{"formula": "CaMg5As4", "sg": "P-3m1", "xc": "LMBJ", "reciprocal of the direction-averaged inverse hole effective mass [m₀]": 0.308}
{"formula": "trigonal AgF3Li2", "sg": "#164", "case": "pressure: 6 GPa", "xc": "LDA", "remark": "doubtful", "reciprocal of the direction-averaged inverse hole effective mass [m₀]": 1.770}
{"formula": "monoclinic C4H11NO2", "sg": "#14", "case": "pressure: 4.5 GPa", "xc": "r²SCAN+D3(BJ)", "remark": "doubtful: two programs disagree under rVV10", "reciprocal of the direction-averaged inverse hole effective mass [m₀]": 1.460}
{"formula": "triclinic Cl4SW", "sg": "#2", "xc": "r²SCAN+D3(BJ)", "remark": "doubtful", "reciprocal of the direction-averaged inverse hole effective mass [m₀]": 3.285}